DFT results

[GGA-PBEsol] Y3WB7 (space group Cmcm, No. 63), crystal structure from r2SCAN, cell edges a, c, b in order of increasing length: v_F (Fermi-surface average) = 3.05 ×10⁵ m/s